Computed values

We ran LAK on r2SCAN geometries on a Zn atom (bonded to 4 O at 1.92 to 2.08 Å) in amorphous InGaZnO4 (defect-free, quenched sample 7) (remark: such values missed their lab check; a learned potential made the glass) and found that its ⁶⁷Zn NQCC (C_Q) is 18.0 MHz.